With HSE06 (on a learned potential's structures, which DFT didn't relax again where its forces were small, with any size correction from that potential's own relaxations, and in HSE06's lattice), we obtain for GaAlCr2O6 (space group R3) (ion: Cu, by: interstitial, directions: 1) a HSE06-calculated migration energy Em of Cu_i along the easiest route of 2.20 eV.
Calculations on Sr2Bi2O5 (space group Pnma) with r²SCAN yield a magnetic moment of 0.0 μB per atom.
With r2SCAN+rVV10, we obtain for Be3Si3B2As8 (space group P-4) a magnetic moment of 0.0 μB per atom.
With r2SCAN+U, we obtain for Ti3NiO8 (space group Cmmm) a cell volume per atom of 10 Å^3/atom.
Calculations on ZnSr2TeO6 (space group P21/c) with the study of doping limits (r2SCAN, against HSE06's band edges) yield a p-type doping limit above the VBM of 1.22 eV, an n-type doping limit below the conduction band minimum of -0.03 eV and a doping limit (lesser of n-type and p-type) of -0.03 eV.
With r²SCAN, we obtain for Al23GdGeSi5O48 (space group P1) (remark: the magnetic order is undecided) a magnetic moment of 0.1 μB per atom.
With r²SCAN, we obtain for the orthorhombic VCaO3(110) surface (space group Pnma) (remark: perhaps lowered by a distortion) a surface formation energy of 1.1 J/m2.
With r²SCAN, we obtain for SiPCl (space group P63) a cell volume per atom of 28 Å^3/atom.
With r²SCAN, we obtain for a neutral O vacancy in Ag7V8O24 (space group Pm) (O-rich) an E_f of -0.2 eV.
Calculations on Sr3GeO5 (space group R3m) with r2SCAN+rVV10 yield a modulus of rigidity (G) of 39 GPa and a modulus of elasticity of 102 GPa.
With r²SCAN, we obtain for the Ti14Sr3N21(3-1-22) surface (space group P3) a surface formation energy of 1.0 J/m2.
Calculations on the CuPt14Ge(101) surface (space group P4/mmm) with RPBE yield a RPBE adsorption energy of S of -1.66 eV.
With HSE06, we obtain for ordered In0.875Al0.125P (space group F-43m) a magnetic moment of 0.0 μB per atom.
Calculations on FeCoCa2O5 (space group Ima2) with r²SCAN yield a magnetic moment of 0.0 μB per atom.
With r2SCAN+rVV10, we obtain for InZn2SbN4 (space group I-4) a density of 6.57 g/cc, a decomposition energy (negative if stable) of 27 meV/atom and a cohesive energy (E_coh) of 3.57 eV/atom.
Calculations on Al5FeZr3 (space group P-3m1) with r²SCAN yield a heat of formation of -0.5 eV/atom.